DFT results

Crystal; Space group; Method; Remark; E_form [eV atom⁻¹]
ScHf3Co8; R3m; r2SCAN; doubtful: a missing or small moment may come from starting with too little spin, or none; -0.19
MgZnHg2Te4; I-42m; HSE06; -; -0.54
VMnGaC; P-3m1; PBEsol; -; -0.40
Ru2CoAgAl6; Amm2; r2SCAN; -; -0.45